Calculated properties

We ran r2SCAN+SOC on cubic MnIr3(1 1 1) surface [Pm-3m] (slab thickness = 4.4 Å) and found that its net moment is 0.9 μB per atom.
When trigonal TiTa6Nb2(11-20) surface [P-3m1] (slab thickness = 6.9 Å) is calculated with DFT-PBEsol, the density of states within about 0.2 eV of the Fermi level is 1.423 states/eV per atom.
When a neutral Te antisite on the Sn site in a sheet of Sn2TeSe6 (supercell size: 27 atoms) is calculated with HISS, the electron affinity is 4.8 eV.
When monoclinic Pb4SnS2Se3(0 1 0) surface [Cm] (slab thickness = 8.5 Å) is calculated with PET-OMat-S (machine-learned potential), the surface energy is 0.2 J/m².
We ran r2SCAN+D3(BJ) on Hf substituting for Zr in Rb2ZrCl2I4 [C2/m] (1 in 4) and found that its calculated widest gap near the Fermi level is 2.333 eV and its calculated gap between filled and empty levels is 2.333 eV.
We ran optB86b-vdW on Ge substituting for C (next to 1 Ti and 3 W) in trigonal WTiSiC3 [P3m1] (site fraction 1/12) (remark: doubtful: it includes the strain energy of another functional's geometry) and found that its substitution energy is 1.4 eV.
We ran HSEsol on Ga substituting for Al (site 1 of 4) in rhombohedral AgAl7 [R-3m] (site fraction 1/28) and found that its density of states within about 0.4 eV of the Fermi level is 0.315 states/eV per atom.
When monoclinic Sc6BiSb2Se3 [C2/m] is calculated with PET-MAD-S 1.6 (machine-learned potential), the volume is 23 Å³ per atom.
When cubic NbMnCoGa(1 1 0) surface [F-43m] (slab thickness = 4.2 Å) is calculated with DFT (LDA) (remark: doubtful: it includes the strain energy of another functional's geometry), the surface energy is 2.6 J/m².
We ran SCAN+rVV10 on a neutral Al vacancy (2-fold site) in RhAl5 [I4/mcm] (48-atom cell, Al-rich) (remark: doubtful: it includes the strain energy of another functional's geometry) and found that its defect formation energy is 1.9 eV.
We ran PET-MAD-S 1.6 (machine-learned potential) on La substituting for Ca in CaC6 [P63/mmc] (1 in 8) and found that its substitution energy is 1.0 eV.
We ran DFT-r2SCAN on rhombohedral CrGa2AlO6 [R3] and found that its largest spin moment on one atom is 2.564 μB.